Simulation summary

C₆H₁₄O₅ (space group C2, No. 5) was studied in r2SCAN+D3(BJ) (remark: without LO-TO splitting), where its highest phonon wavenumber at q = 0 (without LO–TO splitting) equals 3407 cm⁻¹.
Within DFT (PBEsol), BAl₂N₂As (space group P3m1, No. 156) (remark: without LO-TO splitting) is found to have a highest phonon wavenumber at q = 0 (without LO–TO splitting) of 929 cm⁻¹.
U₂N₂S (space group P3̄m1, No. 164) was studied in DFT (PBEsol) (remark: without LO-TO splitting), where its highest phonon wavenumber at q = 0 (without LO–TO splitting) equals 451 cm⁻¹.
Within MACE-MPA-0 (machine-learned potential), Cu₃NiCo₂ (space group P3m1, No. 156) (remark: without LO-TO splitting) is found to have a highest phonon wavenumber at q = 0 (without LO–TO splitting) of 252 cm⁻¹.